Calculations on SbNbS4 (P-6m2) with PBE+D3(BJ) (remark: without LO-TO splitting) yield a highest-frequency Γ mode without LO–TO splitting of 377 cm^-1.
Calculations on SnSi7 (P-43m) (+1% biaxial strain in the (001) plane) with MACE-MPA-0 (machine-learned potential) (remark: without LO-TO splitting) yield a highest-frequency Γ mode without LO–TO splitting of 415 cm^-1.
Calculations on GaBP2 (P-4m2) with r²SCAN yield a calculated bandgap of 0.63 eV.
With optB86b-vdW, we obtain for ordered GaSe0.75S0.25 (P3m1) an average electron effective mass of 0.12 m_0.
With PET-OMAD-S+D3(BJ) (machine-learned potential), we obtain for Cd3STe2 (P3m1) a GH of 14.11 GPa, an isotropic Young's modulus in the Voigt–Reuss–Hill (VRH) scheme of 38.67 GPa, a second-order elastic constant C11 of 72.76 GPa, a second-order elastic constant C12 of 38.84 GPa, a second-order elastic constant C13 of 36.08 GPa and a second-order elastic constant C33 of 80.04 GPa.
Calculations on Li2TaNbO6 (R-3) with GGA-PBEsol yield a hole effective mass mh* harmonically averaged over directions of 1.698 m_0, a GH of 99.20 GPa, an isotropic Young's modulus in the Voigt–Reuss–Hill (VRH) scheme of 242.9 GPa, a second-order elastic constant C11 of 268.7 GPa and a second-order elastic constant C12 of 50.55 GPa.
Calculations on Co4GePb (P-6m2) with LDA (remark: doubtful: it includes the strain energy of another functional's geometry) yield a formation enthalpy of 0.28 eV per atom.
Calculations on LaLuAl2O6 (lanthanum lutetium aluminum oxide) (R3) (+1% biaxial strain in the (0001) plane, other dimensions held) with GGA-PBE yield a calculated bandgap of 5.02 eV.